Computed values

With r2SCAN, we obtain for an Ag1 Ga1 Hg2 S4(110) slab (I-42m) (top layer half a plane of Hg, then S) a displacement of surface mercury atoms away from the middle of the slab of -0.89 Å.
With r2SCAN, we obtain for a neutral Sn vacancy in CaPtSn (Pnma) (Sn-rich) an E_f (unrelaxed) of 2.70 eV and a total magnetic moment change ΔM of 0.0 μ_B.
With r2SCAN, we obtain for a neutral Si vacancy in C2 Si1 Ti4 (Cmcm) (in the silicon-rich limit) a defect formation enthalpy ΔH_f of 2.67 eV.
Calculations on F on the Se site in Ba2 Se2 Te1 (I4/mmm) (growth conditions most conducive to defect formation) with r²SCAN+rVV10 with HSE06 band edges yield a ΔH_f (E_F = E_VBM + E_g/2) of 1.28 eV.
With r²SCAN with HSE06 band edges, we obtain for Li on Mg's site in perovskite KMgF3 (Pm-3m) (remark: further charges may be stable) a (0/-) charge transition level above the VBM of 2.60 eV and a (0/-) charge transition level below the CBM of 7.01 eV.
Calculations on a Ba4 O6 Zr1(10-11) slab (R-3c) (top layer O, then 2 Ba, from the bulk band edges) with HSE06 yield a CBM depth below vacuum of -0.65 eV.
Calculations on a substitutional B impurity paired with a substitutional C impurity in diamond cubic elemental silicon with r2SCAN yield a binding energy of the complex (B(Si)^{-} + C(Si)^{0} → (B(Si)–C(Si))^{-}, energy cost of separating the pair) of -0.75 eV.
Calculations on F on the O site paired with In on the Hf site in baddeleyite-type hafnium dioxide with r2SCAN yield a minimum computed energy of the pair at 3.57 Å relative to the pair at its shortest separation (total charge 0) of 0.31 eV, a minimum computed energy of the pair at 3.73 Å relative to the pair at its shortest separation (total charge 0) of 0.36 eV, a minimum computed energy of the pair at 3.92 Å relative to the pair at its shortest separation (total charge 0) of 0.33 eV, a minimum computed energy of the pair at 4.28 Å relative to the pair at its shortest separation (total charge 0) of 0.33 eV, a minimum computed energy of the pair at 4.52 Å relative to the pair at its shortest separation (total charge 0) of 0.33 eV and a minimum computed energy of the pair at 4.77 Å relative to the pair at its shortest separation (total charge 0) of 0.32 eV.
Calculations on the (001) surface of Gd2Si2O7 (P-1) (ending in O over 2 O, from the bulk band edges) with HSE06 yield an IP of 8.37 eV.
Calculations on Y on the Al site paired with an Al vacancy in alpha-aluminium oxide with HSE06 (remark: Y_Al–v_Al can rearrange into a lower defect; v_Al can rearrange into a lower defect) yield a binding energy of the complex (Y(Al)^{0} + V(Al)^{0} → (Y(Al)–V(Al))^{0}, energy cost of separating the pair) of 0.94 eV, a binding energy of the complex (Y(Al)^{0} + V(Al)^{-} → (Y(Al)–V(Al))^{-}, energy cost of separating the pair) of 1.10 eV and a binding energy of the complex (Y(Al)^{0} + V(Al)^{3-} → (Y(Al)–V(Al))^{3-}, energy cost of separating the pair) of 0.70 eV.
With HSE06, we obtain for F on Se's site in Sc2Se3 (C2/m) (site 4i at 0.26 0 0.75) a (+/0) charge transition level above the VBM of 1.39 eV and a (+/0) charge transition level below the CBM of 0.01 eV.
With r²SCAN+rVV10, we obtain for Ag1 Bi3 (Imm2) a vertical distance between the top and bottom atoms of a layer of 4.54 Å, a layer-to-layer distance in the crystal of 6.29 Å and a min. interlayer contact length of 3.55 Å.